{"formula": "tetragonal SrGaSi2", "sg": "P4/mmm", "case": "P = 0.5 GPa", "xc": "GGA-PBE", "D(E) averaged from about 0.2 eV below to about 0.2 eV above EF [states/eV per atom]": 0.527}
{"formula": "orthorhombic Ag5AuIn2", "sg": "C222", "case": "+0.8% [010] uniaxial strain", "xc": "GGA-PBEsol", "remark": "doubtful: the k-mesh, or the interpolation on it, may be too coarse", "D(E) averaged from about 0.2 eV below to about 0.2 eV above EF [states/eV per atom]": 0.295}
{"formula": "tetragonal Cu2In2SnSb", "sg": "P-4m2", "case": "+4.5% equibiaxial strain in (001)", "xc": "GGA-PBEsol", "D(E) averaged from about 0.2 eV below to about 0.2 eV above EF [states/eV per atom]": 0.374, "strain energy [meV atom⁻¹]": 32.54, "mean in-plane stress σ∥ (positive = tensile) [GPa]": 4.883}
{"formula": "hexagonal ordered Si0.5Ge0.5", "sg": "P6_3/mmc", "xc": "GFN1-xTB (tight binding)", "D(E) averaged from about 0.2 eV below to about 0.2 eV above EF [states/eV per atom]": 0.494, "mean carrier speed at the Fermi energy [10⁵ m/s]": 6.309, "relative total energy (P3m1 phase taken as zero) [meV atom⁻¹]": 363.4}
{"formula": "tetragonal Pd3Hg", "sg": "I4/mmm", "xc": "GGA-PBEsol", "D(E) averaged from about 0.2 eV below to about 0.2 eV above EF [states/eV per atom]": 0.869, "mean carrier speed at the Fermi energy [10⁵ m/s]": 3.165}
{"formula": "CoNi3Ge2Si2", "sg": "Pm", "case": "+3% biaxial strain in the (001) plane", "xc": "PBE+rVV10L", "D(E) averaged from about 0.2 eV below to about 0.2 eV above EF [states/eV per atom]": 0.313}
{"formula": "TiZrPTe2", "case": "free-standing 2D crystal, in-plane uniaxial ε = +2.4%, ⊥ shortest lattice translation", "xc": "rSCAN", "D(E) averaged from about 0.2 eV below to about 0.2 eV above EF [states/eV per atom]": 0.390}
{"formula": "cubic Mo", "sg": "Im-3m", "xc": "GGA-PBE", "D(E) averaged from about 0.2 eV below to about 0.2 eV above EF [states/eV per atom]": 0.632, "mean carrier speed at the Fermi energy [10⁵ m/s]": 7.829, "Voigt–Reuss–Hill shear modulus [GPa]": 120.8, "Hill-averaged Young's modulus [GPa]": 313.9, "single-crystal elastic constant C11 [GPa]": 465.1, "single-crystal elastic constant C12 [GPa]": 157.8, "experiment": "shear modulus = 125.6 GPa, Young's modulus = 324 GPa (wire), C11 = 460 GPa (bcc), C12 = 176 GPa (bcc)"}
{"formula": "tetragonal KGdIr2S6", "sg": "P4/mmm", "xc": "PW91+U", "D(E) averaged from about 0.2 eV below to about 0.2 eV above EF [states/eV per atom]": 0.890, "spin polarisation near the Fermi level [%]": -1.21}
{"formula": "rhombohedral Hf2Zr2CN3", "sg": "R-3m", "case": "-1.5% equibiaxial strain in (0001)", "xc": "GGA-PBE", "D(E) averaged from about 0.2 eV below to about 0.2 eV above EF [states/eV per atom]": 0.283, "strain energy [meV atom⁻¹]": 8.457, "mean in-plane stress σ∥ (positive = tensile) [GPa]": -7.528}
{"formula": "β-NiAl", "case": "P = 4 GPa", "xc": "rSCAN", "D(E) averaged from about 0.2 eV below to about 0.2 eV above EF [states/eV per atom]": 0.387, "mean carrier speed at the Fermi energy [10⁵ m/s]": 7.738}
{"formula": "CaZn2PSb", "sg": "P2/m", "case": "on the lattice of CaZn2PAs", "xc": "GGA-PBE", "D(E) averaged from about 0.2 eV below to about 0.2 eV above EF [states/eV per atom]": 0.317}
{"formula": "MnFePt6", "sg": "P4/mmm", "case": "+1.5% uniaxial strain along [110], other dimensions held", "xc": "r²SCAN", "D(E) averaged from about 0.2 eV below to about 0.2 eV above EF [states/eV per atom]": 0.641, "spin polarisation near the Fermi level [%]": 5.69, "largest local magnetic moment (spin contribution) [μB]": 4.104, "strain energy [meV atom⁻¹]": 3.752, "axial stress under uniaxial loading (tensile positive) [GPa]": 5.279}
{"formula": "monoclinic Ni3Ag3Sn2", "sg": "Pm", "case": "+3.6% equibiaxial strain in (001)", "xc": "GGA-PBE", "D(E) averaged from about 0.2 eV below to about 0.2 eV above EF [states/eV per atom]": 0.473, "strain energy [meV atom⁻¹]": 14.77, "mean in-plane stress σ∥ (positive = tensile) [GPa]": 3.797}
{"formula": "tetragonal NiAgIn4", "sg": "I422", "case": "ε_biax = +1% in the (001) plane, all other strains zero", "xc": "GGA-PBE", "D(E) averaged from about 0.2 eV below to about 0.2 eV above EF [states/eV per atom]": 0.511, "strain energy [meV atom⁻¹]": 1.955, "mean in-plane stress σ∥ (positive = tensile) [GPa]": 1.405}
{"formula": "tetragonal W2MoGe3Si3", "sg": "I4mm", "xc": "optB88-vdW", "D(E) averaged from about 0.2 eV below to about 0.2 eV above EF [states/eV per atom]": 0.177}
{"formula": "tetragonal Pb2TiRuO6", "sg": "I4/m", "case": "+1.6% [001] uniaxial strain", "xc": "GGA-PBEsol", "D(E) averaged from about 0.2 eV below to about 0.2 eV above EF [states/eV per atom]": 0.309, "spin polarisation near the Fermi level [%]": -56.54, "largest local magnetic moment (spin contribution) [μB]": 1.316, "strain energy [meV atom⁻¹]": 1.810, "axial stress under uniaxial loading (tensile positive) [GPa]": 3.204}
{"formula": "monoclinic PtNi2", "sg": "P2_1/m", "case": "in the ferromagnetic phase", "xc": "GGA-PBE", "D(E) averaged from about 0.2 eV below to about 0.2 eV above EF [states/eV per atom]": 1.571, "spin polarisation near the Fermi level [%]": -70.82, "largest local magnetic moment (spin contribution) [μB]": 0.748}
{"formula": "orthorhombic Ta2S5", "sg": "Cmmm", "xc": "RPBE", "D(E) averaged from about 0.2 eV below to about 0.2 eV above EF [states/eV per atom]": 0.503}
{"formula": "SnGe", "sg": "P63/mmc", "xc": "GGA-PBEsol", "D(E) averaged from about 0.2 eV below to about 0.2 eV above EF [states/eV per atom]": 0.510, "mean carrier speed at the Fermi energy [10⁵ m/s]": 9.849, "Voigt–Reuss–Hill shear modulus [GPa]": 13.31, "Hill-averaged Young's modulus [GPa]": 36.85, "relative total energy (P-3m1 phase taken as zero) [meV atom⁻¹]": 21.37, "Voigt-Reuss-Hill Poisson ratio ν_VRH": 0.384}
{"formula": "CuBiS3", "sg": "R-3c", "case": "at 6 GPa", "xc": "rev-vdW-DF2", "remark": "doubtful", "D(E) averaged from about 0.2 eV below to about 0.2 eV above EF [states/eV per atom]": 0.415}
{"formula": "FeBr2", "case": "free-standing 2D crystal", "xc": "GGA-PBEsol", "D(E) averaged from about 0.2 eV below to about 0.2 eV above EF [states/eV per atom]": 0.851, "spin polarisation near the Fermi level [%]": -100, "largest local magnetic moment (spin contribution) [μB]": 3.450}
{"formula": "rhombohedral Hf4TiCN4", "sg": "R3m", "case": "-0.75% [11-20] uniaxial strain", "xc": "GGA-PBE", "D(E) averaged from about 0.2 eV below to about 0.2 eV above EF [states/eV per atom]": 0.305, "strain energy [meV atom⁻¹]": 0.807, "axial stress under uniaxial loading (tensile positive) [GPa]": -2.896}
{"formula": "SbB3P4", "sg": "R3m", "case": "at 3 GPa", "xc": "GGA-PBE", "D(E) averaged from about 0.2 eV below to about 0.2 eV above EF [states/eV per atom]": 0.128}